Formula  Case  Functional  Remark  Initial-state Zn 1s core-level binding energy shift relative to the Zn average in the defect-free film [eV]  ΔE_B(Zn 1s, initial state) with respect to the same site in the defect-free cell [eV]
amorphous InGaZnO4 (a-InGaZnO4)  Zn atom (bonded to 4 O; 3.66 Å from the defect) at interstitial H (charge -1; as H on metal; nearest metals Zn at 1.6 Å, Ga at 1.7 Å, Zn at 3.0 Å, Zn at 3.2 Å and Ga at 3.3 Å)  r2SCAN meta-GGA  not checked against measurements; a learned potential made the glass; usually not the lowest form at this charge; without the cell's charged background, about 0.2 eV higher per unit of positive charge; with the core hole its sign may differ  0.07  -0.02
amorphous In-Ga-Zn-O (In:Ga:Zn = 1:1:4)  Zn atom (bonded to 3 O; to 4 O without the defect; 3.81 Å from the defect) at an O vacancy holding one H (charge +1; as H on metal; the missing O was bonded to 1 In and 2 Zn; nearest metals Zn at 1.8 Å, In at 2.0 Å, Zn at 3.0 Å, Zn at 3.1 Å and Ga at 3.1 Å)  r2SCAN meta-GGA  not checked against measurements; a learned potential made the glass; without the cell's charged background, about 0.2 eV higher per unit of positive charge; with the core hole its sign may differ  0.90  0.07